Computed values

crystal; case; method; remark; distance between the two bonded oxygen atoms [Å]; highest harmonic wavenumber of the defect with the host atoms frozen [cm-1]; mean QTAIM charge of those O atoms [e]
an interstitial O2 molecule in amorphous Ga-Zn oxide (Ga:Zn = 2:1); charge -2, as a peroxide ion, with O bonded to Ga at 1.92 Å, Zn at 2.03 Å, and O bonded to Ga at 1.90 Å; r²SCAN; a learned potential made the glass; 1.474; 883; -0.71